Computed values

Formula  Case  Theory  Remark  ⁷¹Ga QCC (C_Q) [MHz]
amorphous InGaZnO_x (In/Ga/Zn molar ratio 2/3/1)  Ga atom (bonded to 5 O at 1.87 to 2.11 Å), defect-free, quenched sample 8  LAK on r²SCAN geometries  such values missed their lab check; a learned potential made the glass  -18.1